Computed values

r2SCAN+rVV10 run on Tl2Mg(CO3)2 [R-3, #148] finished: calculated band gap = 2.9 eV
r²SCAN run on BiAlGeO5 [Pbam, #55] finished: DOS effective mass md* of the conduction band = 0.57 mₑ, effective density of states at the conduction band edge at 300 K = 1.1e+19 cm⁻³, energy of the next conduction band above the lowest one = 1.16 eV, effective mass of a hole (m*h) = 1.4 mₑ, hole density-of-states effective mass = 1.4 mₑ, effective density of states for holes at T = 300 K = 4e+19 cm⁻³
r²SCAN run on Sc6Rh2Ga [Immm, #71] finished: real dielectric function ε1(633 nm) = -2.3, dielectric loss factor ε″ at 633 nm wavelength = 19
r2SCAN+rVV10 run on NiPS4 [P-1, #2] finished: first-neighbor distance r(P–S) = 2.03 Å, first-neighbor distance r(Ni–S) = 2.16 Å
r²SCAN run on Ni4PtCu [Cmmm] finished: abs(m_spin) on Ni (SOC) = 0.81 Bohr magnetons, abs(m_spin) on Pt (SOC) = 0.23 Bohr magnetons, total spin magnetic moment with spin-orbit coupling = 3.21 μB per formula unit
r2SCAN + spin-orbit coupling run on Ba2La2Si4O13 [P-1, #2] finished: r²SCAN energy gap with spin-orbit interaction = 5.61 eV
r²SCAN run on Y4RuGe8 [Pmm2, #25] finished: bare plasma frequency ωpl = 3.59 eV, rms Fermi velocity ⟨v_F²⟩^(1/2) = 4.62 ×10⁵ m/s, figure of merit ρ0λ = 20.0 ×10⁻¹⁶ Ω m², ħω_p,min = 1.67 eV, ωp,max = 4.70 eV, resistivity–mean free path product along the best axis = 12.6 ×10⁻¹⁶ Ω m²
r²SCAN run on Sr2Sc2Si2O [I4/mmm, #139] finished: bare plasma frequency ωpl = 0.54 eV, rms Fermi velocity ⟨v_F²⟩^(1/2) = 3.18 ×10⁵ m/s, figure of merit ρ0λ = 668 ×10⁻¹⁶ Ω m², ħω_p,min = 0.24 eV, ωp,max = 0.64 eV, resistivity–mean free path product along the best axis = 504 ×10⁻¹⁶ Ω m²
r²SCAN run on EuNb2O6 [Pnma, #62] finished: average atomic basin volume of europium from Bader analysis = 16.7 Å^3, average atomic basin volume of niobium from Bader analysis = 9.2 Å^3, average atomic basin volume of oxygen from Bader analysis = 13.5 Å^3
r2SCAN+rVV10 run on HgS [Fddd, #70] finished: average atomic basin volume of mercury from Bader analysis = 29.6 Å^3, average atomic basin volume of sulfur from Bader analysis = 28.4 Å^3
r²SCAN run on Ba2Au4Sn3Bi [P-4m2] finished: modulus of the bismuth nuclear quadrupole coupling e²Qq/h = 394 MHz, position of the highest-frequency peak in the bismuth NQR spectrum = 65.7 MHz
r2SCAN+rVV10 run on LiInSnSe4 [I-4, #82] finished: modulus of the indium nuclear quadrupole coupling e²Qq/h = 3.09 MHz, position of the highest-frequency peak in the indium NQR spectrum = 0.515 MHz, Vzz(Sn) = 1.78 ×10²¹ V/m², asymmetry parameter η of the Sn EFG tensor = 0.00, Vzz(Se) = -30.8 ×10²¹ V/m², asymmetry parameter η of the Se EFG tensor = 0.75
r2SCAN+rVV10 run on Cs2TlCuBr4 [Cmcm, #63] finished: per-atom electron population of the occupied Cs(5p) states = 6.0, band center ε_5p − E_VBM of occupied Cs states = -7.89 eV, per-atom electron population of the occupied Tl(6s) states = 1.9, band center ε_6s − E_VBM of occupied Tl states = -4.80 eV, per-atom electron population of the occupied Tl(6p) states = 0.8, per-atom electron population of the occupied Cu(3d) states = 9.8
r2SCAN+rVV10 run on Na2PaBr6 [P-31c, #163] finished: Vzz(Br) = 5.32 ×10²¹ V/m², asymmetry parameter η of the Br EFG tensor = 0.20, modulus of the bromine nuclear quadrupole coupling e²Qq/h = 39.7 MHz, position of the highest-frequency peak in the bromine NQR spectrum = 20.0 MHz
r2SCAN+rVV10 run on La8PtSe4S3 [R-3m, #166] finished: ε2^inter(3 eV) = 3.7, ε2^inter(5 eV) = 7.0
r2SCAN+rVV10 run on V2Te3Se [C2/m, #12] finished: Vzz(Se) = -3.99 ×10²¹ V/m², asymmetry parameter η of the Se EFG tensor = 0.29
r2SCAN+U run on Nd3Ti4O12 [Pnma, #62] finished: average atomic basin volume of neodymium from Bader analysis = 15.6 Å^3, average atomic basin volume of titanium from Bader analysis = 7.1 Å^3, average atomic basin volume of oxygen from Bader analysis = 12.9 Å^3
r2SCAN+rVV10 run on C16H18N2S2 [P2_1/c, #14] finished: avg. Bader charge (C) = 0.08 e, avg. Bader charge (H) = 0.04 e, avg. Bader charge (N) = -1.25 e, avg. Bader charge (S) = 0.28 e
r²SCAN run on Ti4ZnSn [C2/m] finished: abs(m_spin) on Ti (SOC) = 0.30 Bohr magnetons
r2SCAN+rVV10 run on AgVP2Se6 [P1] finished: band center ε_4p − E_VBM of occupied Se states = -3.08 eV
r²SCAN run on RbMgVO4 [F-43m] finished: effective mass of electrons = 3.30 mₑ
r²SCAN run on V5P4 [I4/m, #87] finished: E_form = -0.8 eV atom⁻¹
r²SCAN run on MgSc2SnO6 [R3, #146] finished: per-atom electron population of the occupied O(2p) states = 5.1, band center ε_2p − E_VBM of occupied O states = -1.55 eV
r²SCAN run on LaY2Rh3 [P-3m1, #164] finished: partial DOS of La 5d states at EF per eV and La atom = 0.34, partial DOS of La 4f states at EF per eV and La atom = 0.034, partial DOS of Y 4d states at EF per eV and Y atom = 0.34, partial DOS of Rh 4d states at EF per eV and Rh atom = 0.56